Q: What does r2SCAN with HSE06 band edges give for a magnesium interstitial defect (Mg_i) in cubic strontium titanate (Pm-3m, no. 221) (each chemical potential set to the energy per atom of the pure element) (remark: a lower state may be missing; not checked against measurements)?
A: The formation energy with Fermi level in mid gap is -0.19 eV and the most stable charge with Fermi level in mid gap is 2 e.

Task: estimate the r2SCAN+rVV10 with HSE06 band edges result for hafnium replacing arsenic (Hf_As) in alpha-arsenic triselenide (4e Wyckoff site, 3 Se neighbours, mean distance 2.42 Å) (remark: spin-orbit coupling matters here, and is left out; less sure for a partly filled d or f shell; a charge may not be stable; this method missed its lab check).
Answer: transition level above valence band (-2/-3) 1.76 eV and transition level below conduction band (-2/-3) 0.24 eV

Task: estimate the ωB97M-V//ωB97X-D3(BJ) result for gaseous N(OH)⁻ (anion of: hydroxonitrogen) (remark: more diffuse functions might bind the anion more; the ion is at best metastable).
Answer: ground-state spin multiplicity 2

Task: estimate the rev-vdW-DF2//r2SCAN+rVV10 result for the reaction O-H* + HfCp(NMe2)3 → O-Hf(C5H5)(NMe2)2* + HNMe2 (HfCp(NMe2)3 = (cyclopentadienyl)tris(dimethylamido)hafnium) at a full inhibitor layer of (dimethylamino)trimethylsilane (bound by SiMe3(NMe2) + H* → SiC3H9* + C2H7N; 2.8 per nm²) on amorphous SiO2 with 4.1 OH/nm² (in-plane cell area 1.45 nm²) (remark: not checked against measurements; one patch of a glass that a learned potential made; the slab has a lower form).
Answer: reaction energy (from the separated reactants to the separated products) 0.87 eV

Q: What does ωB97M-V/C-PCM//B3LYP-D4 with no outer waters and a literature proton hydration energy give for the ionization of the monoanion [Co(OH)3(H2O)]⁻ to the dianion [Co(OH)4]²⁻ and H⁺ in aqueous media (remark: the same calculation in ωB97M-V/SMD missed its lab check)?
A: The pKa at 25 °C is 19.3.

Task: estimate the transition-state theory on optB88-vdW//r2SCAN+rVV10 result for tetrakis(tert-butoxo)hafnium adsorbed on a full inhibitor layer of aniline (bound by aniline → C6H6N* + ½ H2; 1.9 per nm²), less one molecule per cell, on clean (0001) facet of Ru (1.57 nm² surface unit cell, gas-phase pressure of 10 Pa) (remark: not checked against measurements; with estimated vibrations).
Answer: log10 of the equilibrium fractional coverage by the intact molecule, ignoring reactions (250 °C) -2.7

Task: estimate the r2SCAN result for F on O's site in wurtzite ZnO (P63mc) (charge +1, C3v symmetry, atom: the defect's F, with 4 Zn as neighbours).
Answer: single-atom (Einstein) wavenumber (stiffest axis, with all other atoms held) 254 cm-1, single-atom (Einstein) wavenumber (middle axis, with all other atoms held) 252 cm-1 and single-atom (Einstein) wavenumber (softest axis, with all other atoms held) 244 cm-1

Q: What does HSE06 on r2SCAN geometries give for an In atom (bonded to 5 O; to 4 O without the defect; 2.53 Å from the defect) at interstitial H (charge -1; as a hydroxyl; nearest metals In at 2.5 Å, In at 2.7 Å, Zn at 2.7 Å, In at 2.8 Å and Ga at 3.0 Å) in amorphous In-Ga-Zn oxide (In:Ga:Zn = 2:1:1) (remark: such values missed their lab check, which had only other elements; a learned potential made the glass; metals trap two of the electrons, and in HSE06 such forms are almost never as stable as charge +1; includes a lasting rearrangement of the glass)?
A: The quadrupole coupling C_Q of ¹¹⁵In is 148 MHz.

Task: estimate the RPBE//r2SCAN+rVV10 result for the reaction CH3* + H* → CH2* + H2(g) (elimination from an adsorbed fragment; the group's H leaves with the other site's H) at an atom of a step's edge and the lower terrace's nearest (C-CH3 and Si-H) on H-precovered 4H-SiC(0001) surface with bilayer steps, bare only where the reaction needs open sites (in-plane supercell area 2.62 nm²) (remark: not checked against measurements).
Answer: reaction energy (to the separated products) 1.63 eV, reaction energy (to the adsorbed products, before desorption) 1.65 eV and desorption energy of the gaseous product -0.02 eV

Task: estimate the ωB97X-D3(BJ) result for gaseous VO(OMe)3⁺ (doublet, cation of: trimethoxooxovanadium).
Answer: zero-point energy 3.476 eV

Q: What does B3LYP-D4/C-PCM give for the second intermediate in the aqueous cleavage of the Si-N bond of SiH-NH at a corner of the cage Si4(NH)6, whose other corners bear H (a cluster model of silicon nitride) by F⁻ (3 further explicit waters, etchant at 1 mol/L, associative path; at this point: adduct)?
A: The Si-N distance (bond to the leaving group) is 2.152 Å, the Si-F distance (new bond) is 1.717 Å and the angle between the new bond and the bond to the leaving group is 171 degrees.

Task: estimate the r2SCAN+rVV10 result for the reaction 2 N (adatoms) → N2(g) (desorption of a group V dimer) at two adatoms in neighbouring hollows (bare N and bare N) on clean InN(0001) with N adatoms (not counting the cost of moving one adatom there from the 2×2 pattern, 1.30 nm² cell).
Answer: zero-point correction to the activation barrier -0.05 eV and zero-point correction to the reaction energy (to the separated products) -0.04 eV

Q: What does r2SCAN+rVV10 give for the etch step (*Si)2(*SiCl)SiCl + HCl(g) → (*Si)2SiCl2 + *SiHCl (HCl breaking the Si-Si dimer bond; doped with P; P in place of a subsurface Si, two bonds from the site) on Si(100)-(2×1), with one Cl on each dimer atom (1.18 nm² cell) (remark: a state is metallic, and so sensitive to the k-mesh; for very heavy doping, and the dopant's effect is uncertain by about 0.1 eV)?
A: The zero-point correction to the reaction energy (from the separated reactants to the product) is 0.06 eV.

Q: What does ωB97M-V/SMD//B3LYP-D4 give for the aqueous reaction in which water, with help from H3PO4, splits the Si-N bond of SiH2(NH2)-NHSiH3 (a molecular model of polysilazane or H-rich nitride) (3 extra explicit H2O, [etchant] = 1 M, associative pathway) (remark: this method missed its lab check; in ωB97M-V/SMD it lies below a neighboring minimum, so is no barrier from that side)?
A: The Gibbs energy of the fourth transition state relative to the separated reactants (H transfer, 25 °C) is -28.8 kJ/mol.

Task: estimate the r2SCAN result for an O atom (bonded to 1 In and 3 Zn at 1.92 to 2.29 Å) (the lower in coupling of 2 such) in non-crystalline In–Ga–Zn oxide with [In]:[Ga]:[Zn] = 1:1:2 (no defects, quench #6) (remark: such values missed their lab check; a learned potential made the glass; the sign means little, as η is near 1).
Answer: quadrupole coupling C_Q of ¹⁷O -2.06 MHz and field-gradient asymmetry η 1

Q: What does ωB97M-V/SMD//B3LYP-D4 give for the aqueous cleavage of the Si-O bond of Si(OH)2-O in the ring Si(OH)2O(SiH2O) (a cluster model of strained SiO2) by water (associative pathway in pure water, 3 extra explicit H2O) (remark: this method missed its lab check)?
A: The electronic energy of the reactant complex relative to the separated reactants is -40.3 kJ/mol, the electronic energy of the first transition state relative to the separated reactants (Si-O forms) is -30.1 kJ/mol, the electronic energy of the first intermediate relative to the separated reactants (adduct) is -50.5 kJ/mol, the electronic energy of the second transition state relative to the separated reactants (H transfer) is -42.6 kJ/mol, the electronic energy of the second intermediate relative to the separated reactants (adduct) is -42.3 kJ/mol and the electronic energy of the third transition state relative to the separated reactants (Si-O breaks) is -29.8 kJ/mol.

Q: What does r2SCAN-D4//PBE0-D3(BJ) give for the gas-phase reaction AsH2(tBu) + NH3 → AsH(tBu)(NH2) + H2 (remark: not checked against measurements)?
A: The reaction enthalpy at 298 K is 36.6 kJ/mol.

Q: What does ωB97M-V without VV10//ωB97X-D3(BJ) give for gaseous AsH(NMe2) (name: (dimethylamido)hydridoarsenic)?
A: The dipole moment is 1.51 D.

Q: What does rev-vdW-DF2 give for one Ga atom filling a single Al vacancy 2.5 Å beneath the Al/Sc-terminated (111) facet of Al3Sc (remark: this method missed its lab check on pure metals)?
A: The substitution energy (Ga taken from gaseous GaH3 minus 3/2 H2, Al returned to solid Al) is -1.62 eV and the segregation energy (from the like site 4.9 Å deep, negative if this site is favored) is -0.03 eV.

Q: What does self-consistent HSE06 on r2SCAN+rVV10 geometries give for a shorted FeCAP made of (001)-oriented Pca21 HfO2 and Al(111) electrodes (single-domain slab with 8 cation planes, fcc aluminum strained to fit it, atomically abrupt interfaces, polarization measured from the cubic fluorite structure) (remark: the same calculation in HSE06 missed its lab check; the electrode is strained by up to 7.3%; a hybrid is unreliable in the metal)?
A: The electron barrier (interface that the polarization points away from) is 2.09 eV, the electron barrier (interface that the polarization points toward) is 2.17 eV, the hole barrier (interface that the polarization points away from) is 4.03 eV and the hole barrier (interface that the polarization points toward) is 3.96 eV.

Q: What does CCSD(T)//ωB97X-D3(BJ) give for the gas-phase dissociative electron attachment e⁻ + Ru(allyl)(CO) → Ru(allyl)⁻ + CO (remark: not checked against measurements; some of this molecule's thresholds have a large triples correction; a ground state's spin is unsure; lacks the spin-orbit correction)?
A: The thermochemical threshold energy at 0 K is 1.64 eV.

Task: estimate the r2SCAN ΔSCF on r2SCAN+rVV10 geometries result for a C atom (bonded to 2 H, C and S) of intact adsorbed EtSH on clean a-InGaZnO4 slab (surface concentration Γ = 0.86 nm⁻²) (remark: not checked against measurements; one small patch, and a learned potential made the glass; at best metastable, as a reacted form is lower).
Answer: core-level C 1s binding-energy shift (relative to C bonded to 2 H, C and S in gaseous EtSH) -0.21 eV, initial-state part of the C 1s shift (relative to C bonded to 2 H, C and S in gaseous EtSH) 1.09 eV and final-state (screening) part of the C 1s shift (relative to C bonded to 2 H, C and S in gaseous EtSH) -1.30 eV

Q: What does CCSD(T)//PBE0-D3(BJ) give for the gas-phase reaction CH2CCHC(CH2)OH → CH2CCCCH2 + H2O (remark: not checked against measurements)?
A: The reaction enthalpy at 298 K is 135.5 kJ/mol.

Task: estimate the LAK on r2SCAN geometries result for an O atom (bonded to 1 In and 3 Zn; 3.94 Å from the defect) at interstitial H (charge +1; as a hydroxyl; nearest metals Zn at 2.3 Å, Zn at 2.4 Å, In at 2.7 Å, In at 2.8 Å and Ga at 2.9 Å) in amorphous In-Ga-Zn oxide (In:Ga:Zn = 4:2:3) (remark: such values missed their lab check; a learned potential made the glass; the structure isn't a minimum in HSE06; includes a lasting rearrangement of the glass).
Answer: quadrupole coupling C_Q of ¹⁷O -1.37 MHz